Computed values

crystal  space group  case  method  remark  result
cubic zinc-blende GaN with 25% of the cations substituted by Be and 25% by Zr  -  0 GPa, Ga₂₄Be₁₂Zr₁₂N₄₈ quasirandom supercell, single configuration  HSE06 on r2SCAN+rVV10 geometries  not checked against measurements  total energy relative to the wurtzite structure 93.8 meV per formula unit
NH₂-terminated α-cristobalite SiO₂(101) (4.9 NH₂/nm²)  -  surface N atom (bonded to H, and to C of the adsorbate; 2.0 Å above the adsorbate-free surface's top heavy atom) beside reacted CO (turned into CH2NO (with NH2 from the slab, on Si)), surface concentration Γ = 0.61 nm⁻²  PBEsol ΔSCF on r2SCAN+rVV10 geometries  its lab check passed, but had no case like this; one of several forms of this termination; the surface is metastable, as it has a lower form; other products may be lower; less sure, as electrons probably drifted into a level that the hole pulls down  N 1s core-level binding energy (CLBE, from the surface's pre-adsorption vacuum level, aligned to one measured peak) 402.99 eV
amorphous Ga-Zn-O with Ga:Zn = 2:1  -  O atom (bonded to 2 Ga and 1 Zn; 2.20 Å from the defect) at an O vacancy holding one H (charge +1; as H on metal; the missing O was bonded to 2 Ga and 1 Zn; nearest metals Ga at 1.9 Å, Zn at 2.0 Å, Ga at 2.5 Å, Ga at 2.5 Å and Zn at 3.5 Å)  HSE06 on r2SCAN geometries  such values missed their lab check; a learned potential made the glass; includes a lasting rearrangement of the glass  ¹⁷O quadrupole coupling constant (C_Q) 4.98 MHz
alpha-quartz GeO₂  -  S incorporated on the O sublattice, charge +1, spin 1/2, about C1 symmetry, nucleus: Ge with 3 O at 1.72 Å and 1 S at 2.26 Å, 2.26 Å from the atom with the most spin, mean of 2 alike  r2SCAN on HSE06 geometries  a lower, rearranged state exists; the isotropic part lacks core polarization  a_iso(⁷³Ge) 8.75 MHz; uniaxial part (A∥ − A_iso)/2 of the Ge-73 hyperfine tensor 0.56 MHz
α-GaN  -  As incorporated on the N sublattice adjacent to Li incorporated on the Ga sublattice, charge +1, spin 1/2, about C1 symmetry, nucleus: N with 3 Ga at 1.89 to 1.91 Å and 1 Li at 1.93 Å, 2.84 Å from the atom with the most spin  r2SCAN on HSE06 geometries  a lower, rearranged state exists  C_Q(¹⁴N) -1.37 MHz; N↑ − N↓ in the atom's Voronoi cell 0.104 electrons
the gas-phase abstraction AlH(CH3)2 + CF3 → Al(CH3)2 + CHF3  -  -  PW6B95-D3(BJ)//ωB97X-D3(BJ)  -  ΔH_r(T = 298 K) -85.5 kJ/mol
cluster of 3 Mg atoms on adsorbate-free tetragonal W₂N(001) isostructural with β-Mo₂N  -  most stable cluster geometry obtained, surface reaction not included  r2SCAN+rVV10  this method missed its lab check; the program warned about an electronic state; the slab's magnetism may be an artefact; the surface is metastable, as it has a lower form  energy released per atom when isolated adatoms aggregate into the cluster (positive if exothermic) 0.21 eV; E_detach (one atom to an isolated adatom) 0.38 eV; energy per atom relative to the bulk metal -0.60 eV; binding energy per atom relative to free atoms (positive = bound) 2.42 eV
reaction Ti(N(CH3)2)2Cl2* + Si* → Ti(N(CH3)2)2Cl* + SiCl* on Si-terminated C49-TiSi2(021) (axes a < c < b)  -  -  r2SCAN+rVV10//rev-vdW-DF2  the same calculation in rev-vdW-DF2 missed its lab check  energy barrier measured from the isolated adsorbed reactants 0.61 eV
[Ni(C₅H₇O₂)₂(H₂O)₂] dissolved in water  -  octahedral, triplet, ligand bound by 4 carbonyl O; ligand, in any protonation state: acetylacetonate  B3LYP-D4/C-PCM with no outer waters  -  d(O–H) of the most positively charged hydrogen 0.971 Å; vibrational ZPE 712.9 kJ/mol; CN of Ni 6
amorphous In-Ga-Zn oxide (In:Ga:Zn = 2:3:1)  -  In atom (bonded to 6 O at 2.09 to 2.48 Å), defect-free, quenched sample 7  DFT (r2SCAN)  such values missed their lab check, which had only other elements; a learned potential made the glass  C_Q (e²qQ/h) of ¹¹⁵In 121 MHz; asymmetry parameter η of the electric field gradient tensor 0.69
bare m-ZrO₂(001) surface  -  Si atom (in C3H9Si; bonded to 3 C, and to O of the surface) of reacted SiMe3Cl (split into C3H9Si (on O) and Cl (on Zr)), surface concentration Γ = 0.93 nm⁻²  r2SCAN on r2SCAN+rVV10 geometries  the surface is metastable, as it has a lower form; other products may be lower  Bader effective charge of silicon in the ground state 2.89 e; Q_Bader of Si (final state, incl. core-hole charge) 2.20 e; screening electrons gained by the adsorbate with the core hole (Bader count, which overstates charge transfer) 0.26
Ge(111) with a monolayer of Br (one on each outermost Ge atom)  -  etch step (*Ge)2GeBr2 → the surface without it + GeBr2(g) (GeBr2 leaving; once the site has reacted with 1 HBr), 1.25 nm² surface cell  r2SCAN+rVV10  this method missed its lab check on barriers; includes the relief of any strain from the step before; includes the strain of a crowded layer  reaction barrier 0.33 eV; backward activation energy E_a,b (adsorbed products as reference) 0.42 eV; overall barrier height (greatest energy of any state above any preceding one, desorption steps included) 0.49 eV
tetragonal SrTiO₃  -  Cr incorporated on the Ti sublattice, charge 0, spin 1, about C1 symmetry, nucleus: O with 1 Cr at 1.81 Å, 1 Ti at 2.12 Å and 2 Sr at 2.63 to 2.67 Å, 1.81 Å from the atom with the most spin  hybrid DFT (HSE06)  some of the distortion may be the host's own  ¹⁷O HFC principal value A_ii (lowest in magnitude) 6.66 MHz; ¹⁷O HFC principal value A_ii (second largest in magnitude) -11.0 MHz; ¹⁷O principal hyperfine coupling constant (largest in magnitude) 12.2 MHz; core contribution to the ¹⁷O Fermi contact term -1.25 MHz
Hf1 O4 Zr1  Pc  F incorporated on the O sublattice adjacent to La incorporated on the Zr sublattice, polar orthorhombic phase, Hf and Zr in alternate (001) planes, charge -1, spin 1/2, on the O site with 1 Hf and 2 Zr at a mean 2.11 Å, about C1 symmetry, nucleus: Hf with 7 O at 2.04 to 2.25 Å, 3.48 Å from the atom with the most spin  PBEsol on HSE06 geometries  this charge is never the stable one  N↑ − N↓ in the atom's Voronoi cell 0.010 electrons
Hf1 O4 Si1  I4₁/amd  Si vacancy, +2 charge state, spin-2, near-Cs symmetry  PBEsol on HSE06 geometries  a lower, rearranged state exists; the state is in doubt  combined contribution of all hafnium atoms to the net spin magnetisation -0.05 electrons; combined contribution of all oxygen atoms to the net spin magnetisation 4.05 electrons; combined contribution of all silicon atoms to the net spin magnetisation -0.01 electrons
decomposition of surface-bound CH₃CH₂OH to surface-bound CH₃CH₂O and H on Ru(0001) with 2.9 coadsorbed CH₂CHCH₂ per nm²  -  surface cell area 1.02 nm²  harmonic transition-state theory on RPBE//rev-vdW-DF2  the reactant is unbound in this method, so this means little  lg(k_fwd/s⁻¹) at 200 °C 7.3; lg(k_fwd/s⁻¹) at 300 °C 8.2; lg(k_fwd/s⁻¹) at 400 °C 8.8
Si2 V1  P6₂22  bound Br–vacancy pair, with the vacancy on the Si site,, Br coordination: 5 V + 9 Si  r2SCAN+rVV10 on rescaled r2SCAN geometries  not checked against measurements; the lowest interstitial has a host atom off its site, which may take a high barrier to reach; in the undisturbed crystal it would dissolve less, bind to vacancies much more strongly and perhaps move faster  binding energy of interstitial bromine to the vacancy excluding ZPE (positive for attraction) 6.87 eV; Br–vacancy binding energy (relative to interstitial Br, positive for attraction, with r2SCAN ZPE correction) 6.87 eV
regular Si–Si bond with an extra H near the interface of SiO₂ on Si₀.₇₅Ge₀.₂₅(001) strained to the silicon lattice  -  at a depth of 1.5 Å in the Si₀.₇₅Ge₀.₂₅ from interface 1  DFT (r2SCAN)  one site in one model; shallow levels aren't counted; the passivant doesn't stay bonded at the defect; the defect moves or rebonds away from this site  equilibrium charge state with E_F = E_VBM of Si₀.₇₅Ge₀.₂₅ 0.00 e; lowest-energy charge state with the Fermi level at the Si₀.₇₅Ge₀.₂₅ CBM -1 e
BP (F-43m) with C on 6.25% of the B sites (2.7×10²¹ cm⁻³)  -  periodic array of neutral dopants, at the undoped r2SCAN lattice, no spin-orbit coupling  HSE06 on r2SCAN geometries  this method missed its lab check  calculated change in the gap between the host-like VBM and CBM on doping -0.127 eV
Cu(C2H5) adsorbed on Al/Cu-terminated θ-CuAl2(101)  -  -  rev-vdW-DF2  this method missed its lab check  formation energy referenced to solid Cu and gas-phase CH₄ and H₂ 1.21 eV
Al on Si's site with added H near the interface of nitrided SiO2 on 4H-SiC(11-20)  -  d = 2.1 Å into 4H-SiC from interface 1  HISS  one site in one model; its depth differs with its charge; not checked against measurements  passivation energy (negative if exothermic) relative to molecular H₂, for E_F at the 4H-SiC mid-gap -0.84 eV
otherwise H-covered diamond(111)  -  reaction NH3(g) → NH2* + H* (dissociative adsorption) at two neighbouring top atoms (bare C and bare C), 0.88 nm² cell  rev-vdW-DF2//r2SCAN+rVV10  r2SCAN+rVV10 missed its lab check on barriers; a spin crossing wasn't calculated; its electronic state is in doubt  barrier height referenced to the adsorbed state 0.43 eV; barrier for the reverse reaction 3.54 eV
SiO₂ (amorphous, Si:OH = 6:1, model formula Si₃₆O₇₅H₆)  -  reaction Si-OH + H2S → Si-SH + H2O of one molecule with one Si-OH bond, local environment of one typical 1.61 Å bond: 4 O around the attacked Si, 1 H and 1 Si on the leaving O, whose remaining bond makes 117° with that bond  r2SCAN+rVV10  this method missed its lab check on reaction energies; the glass is a bond-switching model  final-state energy relative to the free reactant molecule and pristine glass (by-product in the gas phase, negative if exoergic) 0.78 eV
outward migration of B at the tetragonal MoSi₂(110) surface with mixed Mo/Si termination  -  1.9 boron atoms per square nanometer, reaching the best surface site from the best buried site no deeper than 2.15 Å  rev-vdW-DF2  not checked against measurements; metastable, as a structure with a displaced host atom lies lower; the highest saddle may be that of a move along the surface; the saddle leads to a state with a displaced host atom  effective barrier for the overall process, ZPE not included 0.23 eV; ZPE correction to E_a -0.02 eV; preexponential factor A at 300 °C 9.9e+12 s⁻¹
Bi at the Σ3 (110) twist grain boundary in bcc Mo  -  substituting on the most compressed Mo site, one solute atom per 0.84 nm²  DFT (r2SCAN)  this method missed its lab check  segregation energy ΔE_seg from a bulk Mo substitutional site (negative if bound) 0.11 eV
the reaction CH3CH2CH2C* → CH3CH2CHC* + H* on Co/Si-terminated CoSi2(110)  -  -  RPBE//rev-vdW-DF2  not checked against measurements  reaction energy relative to isolated adsorbed species, without coadsorbate interactions 0.36 eV
Co1 Si1  P2₁3  Clᵢ diffusion, at 1 bar Cl₂, assuming a dilute solution and no compound formation  r2SCAN + harmonic transition-state theory  not checked against measurements; the small cell strains the interstitial, raising its energy; the small cell strains the saddle, raising its energy; one saddle of the network is mostly a move of host atoms, with an assumed prefactor; an unconverged hop may be higher; a lower path may have been missed  log₁₀[Φ/(atoms m⁻¹ s⁻¹)] at 100 °C -113.2; log₁₀[Φ/(atoms m⁻¹ s⁻¹)] at 400 °C -55.4; log₁₀[Φ/(atoms m⁻¹ s⁻¹)] at 800 °C -28.6
amorphous phase of HfAl₂O₅  -  one Ar atom, most stable site in a single supercell, center 0.74 Å from the nearest unperturbed host atom, shortest guest–host distance d(Ar–O) = 2.59 Å  r2SCAN on r2SCAN+rVV10 geometries  not checked against measurements; a learned potential made the glass; bonds of the glass change; counted from a lower form of the glass  energy of solution from the gas phase (negative if energetically favourable) 2.24 eV
wurtzite AlN  -  Sc incorporated on the Al sublattice adjacent to an Al vacancy, most stable configuration of each charge state  DD-r2SCAN  not checked against measurements  triple acceptor level (2−/3−) above E_v 3.39 eV; d(E_T − E_V)/dp, -2/-3 level 6 meV/GPa; pressure coefficient of the (-2/-3) transition level relative to the conduction band, as depth below the CBM 38 meV/GPa
zinc-blende AlAs  -  Al vacancy, μ_tot(q = 0) = 3 μB, μ_tot(q = -1) = 2 μB  DD-r2SCAN  the spin is unsure; such values missed their lab check  vertical PL energy, conduction band electron captured by the defect at q = 0 1.18 eV; vertical optical transition energy for electron ionization at q = -1 1.77 eV; vertical optical emission energy, defect to valence band, charge -1 before capture 0.58 eV; vertical optical ionization energy, hole to the valence band, initial charge state 0 1.17 eV
amorphous InGaZnO_x (In/Ga/Zn molar ratio 10/1/1)  -  Ga atom (with a share of the trapped electrons; neighbours O at 1.88, 1.89 and 1.89 Å; nearest metal In at 2.75 Å; 1.5 Å from the defect) at an O vacancy (charge 0; the missing O was bonded to 2 In and 1 Ga; nearest metals Ga at 1.5 Å, In at 1.6 Å, In at 2.3 Å, In at 3.2 Å and In at 3.5 Å)  DFT (r2SCAN)  not checked against measurements; a learned potential made the glass; with the core hole its sign may differ  initial-state Ga 1s core-level shift (CLS) from the mean Ga binding energy in the defect-free film 0.54 eV; Ga 1s binding energy shift without final-state effects, relative to the same atom in the absence of the defect 0.50 eV
wurtzite AlN with Mg on 16.7% of the cation sites and Zr on 16.7% of the cation sites  -  (0001) film at -3% biaxial strain, one quasi-random Al32Mg8Zr8N48 cell, uniform polarization reversal through the layered hexagonal structure  r2SCAN+rVV10  -  mean displacement of the anion sublattice relative to the cation sublattice 1.265 Å; average effective charge carried by an anion during switching -2.91 e